Simulation summary

crystal  symmetry  system  functional  remark  result
orthorhombic Sc3GaTe6  Cmc2_1, No. 36  tellurium vacancy defect (VTe), site multiplicity 8, Wyckoff letter b, coordinates 0.16, 0.04, 0.3  DD-RSH-CAM  further charges may be stable  (2+/+) CTL above the VBM 0.94 eV; (2+/+) CTL below the CBM 0.11 eV; (+/0) CTL above the VBM 1.02 eV; (+/0) CTL below the CBM 0.03 eV
chalcopyrite copper gallium diselenide  -  hydrogen interstitial defect (H_i)  DD-RSH-CAM  -  (+/-) CTL above the VBM 1.37 eV; (+/-) CTL below the CBM 0.63 eV
ScTiSbO6  P-31c  Mg on Sc's site  r²SCAN with HSE06 band edges  -  (0/-) CTL above the VBM 0.90 eV; (0/-) CTL below the CBM 3.53 eV
trigonal Nb3TeI7  P3m1, No. 156  hydrogen interstitial defect (H_i)  HSE06  -  (+/0) CTL above the VBM 0.53 eV; (+/0) CTL below the CBM 0.64 eV
chalcopyrite copper gallium telluride  -  copper interstitial (Cu_i)  HSE06  -  (+/0) CTL above the VBM 1.39 eV; (+/0) CTL below the CBM 0.00 eV
Bi4V2O11  Cm  F on O's site, site 4b at 0.32 0.25 0.71  r²SCAN with HSE06 band edges  further charges may be stable; The perfect crystal gains by a distortion that a defect or a carrier set off in another calculation, so it is probably unstable at 0 K, and these numbers are for the undistorted form  (+/0) CTL above the VBM 2.70 eV; (+/0) CTL below the CBM 0.99 eV
orthorhombic BaCaMgAsP  Cmc2_1, No. 36  lithium replacing magnesium (LiMg)  HSE06  -  (0/-) CTL above the VBM 0.02 eV; (0/-) CTL below the CBM 1.29 eV
monoclinic Sr6Y2Al4O15  C2, No. 5  magnesium replacing yttrium (MgY)  HSE06  -  (+/-) CTL above the VBM 0.86 eV; (+/-) CTL below the CBM 4.86 eV
orthorhombic MgCd2ZnO4  Imma, No. 74  hydrogen interstitial defect (H_i)  HSE06  -  (+/0) CTL above the VBM 1.92 eV; (+/0) CTL below the CBM 0.00 eV
BGO (bismuth germanate)  -  lead replacing bismuth (PbBi)  r²SCAN with HSE06 band edges  -  (0/-) CTL above the VBM 1.37 eV; (0/-) CTL below the CBM 3.58 eV
orthorhombic PbUO2(SeO3)2  Pmc2_1, No. 26  niobium replacing uranium (NbU)  r²SCAN with HSE06 band edges  further charges may be stable  (0/-) CTL above the VBM 1.26 eV; (0/-) CTL below the CBM 2.28 eV
cubic spinel germanium nitride  -  nitrogen vacancy defect (VN)  HSE06  -  (3+/2+) CTL above the VBM 0.80 eV; (3+/2+) CTL below the CBM 2.64 eV; (2+/+) CTL above the VBM 0.90 eV; (2+/+) CTL below the CBM 2.54 eV; (+/0) CTL above the VBM 2.87 eV; (+/0) CTL below the CBM 0.57 eV
orthorhombic Be2PN3  Cmc2_1, No. 36  lithium replacing beryllium (LiBe)  DD-RSH-CAM  further charges may be stable  (0/-) CTL above the VBM 1.58 eV; (0/-) CTL below the CBM 5.74 eV
tetragonal AgCuCdSnSe4  I-4, No. 82  copper vacancy defect (VCu)  r²SCAN+rVV10 with HSE06 band edges  -  (0/-) CTL above the VBM 0.03 eV; (0/-) CTL below the CBM 0.58 eV
β-magnesium pyrovanadate  -  molybdenum replacing vanadium (Mo_V), 2i site at (0.46, 0.15, 0.36)  DD-RSH-CAM  further charges may be stable  (+/0) CTL above the VBM 2.89 eV; (+/0) CTL below the CBM 3.65 eV
tetragonal thorium nitride iodide (ThNI)  P4/nmm, No. 129  yttrium replacing thorium (YTh)  r²SCAN+rVV10 with HSE06 band edges  further charges may be stable  (3+/-) CTL above the VBM 0.73 eV; (3+/-) CTL below the CBM 2.99 eV
monoclinic ordered Hf0.5Zr0.5O2  Pc, No. 7  magnesium–hydrogen defect pair (Mg_Hf–H_i), chemically ordered alloy  HSE06  the host may rearrange around Mg_Hf–H_i(+2); a lower state of Mg_Hf–H_i(+2) may be missing; the host may rearrange around Mg_Hf–H_i(+1)  (2+/+) CTL above the VBM 0.54 eV; (2+/+) CTL below the CBM 5.04 eV
orthorhombic cesium lithium sulfate (CsLiSO4)  Pnma, No. 62  lithium interstitial (Li_i)  r²SCAN with HSE06 band edges  further charges may be stable; The perfect crystal gains by a distortion that a defect or a carrier set off in another calculation, so it is probably unstable at 0 K, and these numbers are for the undistorted form  (+/0) CTL above the VBM 5.65 eV; (+/0) CTL below the CBM 1.47 eV
α-quartz SiO2  P3221  vacancy of Si next to interstitial Li  HSE06  the host may rearrange around v_Si–Li_i(0); the host may rearrange around v_Si–Li_i(-1)  (0/-) CTL above the VBM 2.61 eV; (0/-) CTL below the CBM 5.17 eV
orthorhombic Ca3AlP3  Pnma, No. 62  aluminum-on-calcium antisite defect (AlCa), Wyckoff position 4c at (0.27, 0.25, 0.29)  DD-RSH-CAM  -  (+/0) CTL above the VBM 1.71 eV; (+/0) CTL below the CBM 0.02 eV
Sn(IO3)4  P-1  interstitial Li  r²SCAN+rVV10 with HSE06 band edges  further charges may be stable  (+/0) CTL above the VBM 3.04 eV; (+/0) CTL below the CBM 1.17 eV
K3PaSn2S6  C2/m  N on S's site, site 4i at 0.26 0 0.71  DD-RSH-CAM  -  (+/0) CTL above the VBM 0.02 eV; (+/0) CTL below the CBM 2.63 eV; (0/-) CTL above the VBM 0.02 eV; (0/-) CTL below the CBM 2.63 eV
ZnAs2  P21/c  Se on As's site, site 4e at 0.07 0.74 0.89  r²SCAN with HSE06 band edges  -  (+/-) CTL above the VBM 0.73 eV; (+/-) CTL below the CBM 0.19 eV
triclinic antimony trisulfide (Sb2S3)  P-1, No. 2  magnesium replacing antimony (MgSb), 2i site at (0.39, 0.37, 0.83)  HSE06  -  (+/-) CTL above the VBM 0.92 eV; (+/-) CTL below the CBM 1.52 eV
wurtzite gallium nitride  -  lithium–lithium defect pair (LiGa–LiGa)  HSE06  the host may rearrange around Li_Ga–Li_Ga(0); the host may rearrange around Li_Ga–Li_Ga(-1)  (0/-) CTL above the VBM 1.30 eV; (0/-) CTL below the CBM 1.90 eV
hexagonal zirconium disulfide (ZrS2)  P6_3mc, No. 186  vanadium replacing zirconium  HSE06  -  (0/-) CTL above the VBM 0.54 eV; (0/-) CTL below the CBM 1.24 eV
hafnon (hafnium silicate)  -  titanium–vacancy defect pair (TiHf–VSi)  HSE06  the host may rearrange around Ti_Hf–v_Si(+1); a lower state of Ti_Hf–v_Si(+1) may be missing; Ti_Hf–v_Si can rearrange into a lower defect  (+/-) CTL above the VBM 2.26 eV; (+/-) CTL below the CBM 4.98 eV
tetragonal SrCuTeF  P4/nmm, No. 129  fluorine vacancy defect (VF)  DD-RSH-CAM  -  (+/0) CTL above the VBM 1.58 eV; (+/0) CTL below the CBM 1.66 eV; (0/-) CTL above the VBM 2.83 eV; (0/-) CTL below the CBM 0.41 eV
orthorhombic yttrium scandate (YScO3)  Ibca, No. 73  oxygen vacancy defect (VO), 16f site at (0.12, 0.11, 0.16)  HSE06  further charges may be stable  (-/2-) CTL above the VBM 5.58 eV; (-/2-) CTL below the CBM 0.06 eV
Pb(OH)I  Pnma  F on O's site  r²SCAN with HSE06 band edges  -  (+/-) CTL above the VBM 2.34 eV; (+/-) CTL below the CBM 1.34 eV
trigonal BaMg2Sb2  P-3m1, No. 164  oxygen replacing antimony (OSb)  HSE06  -  (+/0) CTL above the VBM 0.93 eV; (+/0) CTL below the CBM 0.44 eV; (0/-) CTL above the VBM 1.32 eV; (0/-) CTL below the CBM 0.05 eV
orthorhombic ordered Cd0.5Zn0.5Se  Pmn2_1, No. 31  fluorine replacing selenium (FSe), site 2a: 0 0.1 0.61  HSE06  -  (+/-) CTL above the VBM 1.65 eV; (+/-) CTL below the CBM 0.20 eV